Simulation summary

[PBEsol+DMFT] NbTi3B4 (R-3m): largest lasting moment of a d shell in the paramagnet = 0.066 μB, largest instantaneous moment of a d shell = 1.640 μB, mass enhancement of the quasiparticles = 1.065